First-principles data

Q: What does PBE+D3(BJ) give for NaLiSeS (P3m1) (remark: doubtful: it includes the strain energy of another functional's geometry)?
A: The energy of mixing from NaLiS2 and NaLiSe2 in the P3m1 structure is 12.41 meV/atom.